DFT results

Calculations on TaAs (I41md) (+1.6% biaxial strain in the (001) plane, other dimensions held) with PET-OMat-S (machine-learned potential) yield a lowest optical phonon at the zone centre (negative if imaginary) of 117.9 cm⁻¹.

Calculations on Ru (ruthenium metal) (under +2.25% shear between [0001] and [1-100]) with GFN1-xTB (tight binding) yield a lowest optical phonon at the zone centre (negative if imaginary) of 154.7 cm⁻¹.

Calculations on ordered AlAs0.75Sb0.25 (Pmm2, no. 25) (biaxially strained by -2.4% in the (100) plane, cell otherwise fixed) with GGA-PBE yield a lowest optical phonon at the zone centre (negative if imaginary) of 63.15 cm⁻¹.

Calculations on orthorhombic silicon(IV) sulfide (Ibam, no. 72) with PET-MAD-S 1.6+D3(BJ) (machine-learned potential) yield a lowest optical phonon at the zone centre (negative if imaginary) of 79.03 cm⁻¹.

With GGA-PBEsol, we obtain for GaLiMo2O8 (P-1, no. 2) (biaxial ε∥ = -2.4%, (010) plane) a lowest optical phonon at the zone centre (negative if imaginary) of 82.30 cm⁻¹, a mean electronic relative permittivity of 3.971 and a long-wavelength refractive index (mean over directions) of 1.993.

With r²SCAN, we obtain for NaTl-type InLi a lowest optical phonon at the zone centre (negative if imaginary) of 134.4 cm⁻¹.

Calculations on CaPd5 (P6/mmm, no. 191) with SevenNet-0 (machine-learned potential) yield a lowest optical phonon at the zone centre (negative if imaginary) of -35.41 cm⁻¹.

With rigid-ion Morse (force field), we obtain for cubic perovskite BZO (biaxial ε∥ = +3%, (001) plane) a lowest optical phonon at the zone centre (negative if imaginary) of 121.8 cm⁻¹.

Calculations on NaLaHf2O6 (P4/mmm) with MACE-MPA-0 (machine-learned potential) yield a lowest optical phonon at the zone centre (negative if imaginary) of -71.83 cm⁻¹.

With PET-OMat-S (machine-learned potential), we obtain for ordered MoSi0.5Ge1.5 (Amm2, no. 38) a lowest optical phonon at the zone centre (negative if imaginary) of 144.2 cm⁻¹.

With GGA-PBE, we obtain for CuPt-ordered Ga0.5Al0.5As (external pressure of 1.5 GPa) a lowest optical phonon at the zone centre (negative if imaginary) of 64.09 cm⁻¹.

With rigid-ion Morse (force field), we obtain for ordered Sn0.5Ge0.25Si0.25O2 (I-4, no. 82) a lowest optical phonon at the zone centre (negative if imaginary) of 44.88 cm⁻¹.

Calculations on NaO2V (R-3m, no. 166) with GGA-PBEsol (remark: not the ground state) yield a lowest optical phonon at the zone centre (negative if imaginary) of 189.4 cm⁻¹.

Calculations on BInPSb (Pmm2, no. 25) with LDA yield a lowest optical phonon at the zone centre (negative if imaginary) of 53.86 cm⁻¹.

Calculations on a free-standing 2D crystal of TaS2 (tantalum(IV) sulfide) (biaxial strain ε∥ = +4%) with GGA-PBEsol yield a lowest optical phonon at the zone centre (negative if imaginary) of 203.4 cm⁻¹.

With PET-OMat-S (machine-learned potential), we obtain for Mg6STe5 (Cm) a lowest optical phonon at the zone centre (negative if imaginary) of 39.09 cm⁻¹.

Calculations on CdCu5O6 (Cm, no. 8) with MACE-MPA-0 (machine-learned potential) yield a lowest optical phonon at the zone centre (negative if imaginary) of 43.64 cm⁻¹.

Calculations on S4Sb3 (P6_3/m, no. 176) with SevenNet-l3i5 (machine-learned potential) yield a lowest optical phonon at the zone centre (negative if imaginary) of -40.78 cm⁻¹.

Calculations on Os (osmium) (P6_3/mmc, no. 194) (uniaxially strained by +2% along [11-20]) with r²SCAN yield a lowest optical phonon at the zone centre (negative if imaginary) of 164.3 cm⁻¹.

With SevenNet-0 (machine-learned potential), we obtain for ordered Sn0.25Si0.75O2 (P3, no. 143) a lowest optical phonon at the zone centre (negative if imaginary) of -47.66 cm⁻¹.

Calculations on rock-salt hafnium monocarbide (biaxial ε∥ = -1.5%, (110) plane) with MACE-MPA-0 (machine-learned potential) yield a lowest optical phonon at the zone centre (negative if imaginary) of 398.4 cm⁻¹.

Calculations on GaAlAsSb (R3m) (+2% biaxial strain in the (0001) plane, other dimensions held) with GGA-PBE yield a lowest optical phonon at the zone centre (negative if imaginary) of 54.05 cm⁻¹.

Calculations on cubic tricesium hexafluoroaluminate (Fm-3m, no. 225) (uniaxially strained by +2% along [111]) with r²SCAN yield a lowest optical phonon at the zone centre (negative if imaginary) of -34.51 cm⁻¹, a mean electronic relative permittivity of 2.205, a long-wavelength refractive index (mean over directions) of 1.485 and a birefringence (extraordinary less ordinary index) of -0.003.

With GGA-PBEsol, we obtain for a free-standing 2D crystal of InSbSeTe2 (in the unit cell of BiSbSeTe2) a lowest optical phonon at the zone centre (negative if imaginary) of 25.02 cm⁻¹.